Calculated properties

zirconium germanate in Cmmm, no. 65, (010) surface, thickness t = 6.7 Å by PBE -> electron affinity 5.57 eV
InGa2Sb3 in Cm, no. 8, (010) surface, thickness t = 20.2 Å by PBE -> electron affinity 4.21 eV
indium arsenide, (110) surface slab, t ≈ 9 Å, outermost As atoms replaced with P by WC -> electron affinity 4.07 eV
TiSSe, 2D slab by r2SCAN -> electron affinity 5.73 eV
strontium fluoride in Pnma, no. 62, (001) surface, thickness t = 3.7 Å by LDA -> electron affinity 0.94 eV
InGaS3 in R32, no. 155, (10-10) surface, thickness t = 3.7 Å by PBE+D4 -> electron affinity 4.60 eV
Hf3SeS5, 2D slab by HSE06 -> electron affinity 4.85 eV
CdGeCl6, 2D slab by optB88-vdW -> electron affinity 5.18 eV